Calculated properties

Task: estimate the HSE06+BSE result for MgK$_{2}$SiS$_{4}$ [I$\bar{4}$2m].
Answer: exciton binding energy (lowest direct state) 0.529 eV and refractive index n at 589 nm with electron-hole interaction 2.222